Calculated properties

Formula & Case & Functional & Remark & Cl 2p3/2 core-level binding energy (CLBE, from the surface's pre-adsorption vacuum level, aligned to one measured peak) [eV] \\
\hline
CH$_{3}$-terminated amorphous SiO$_{2}$ (4.1 Si-CH$_{3}$ nm⁻²) & Cl atom (bonded to Si of the surface) of reacted atomic Cl (bonded to the surface, from which CH3 came loose), coverage 0.69 per nm² & HSE06 ΔSCF on r2SCAN+rVV10 geometries & its lab check passed, but had no case like this; one small patch, and a learned potential made the glass; other products may be lower & 204.95 \\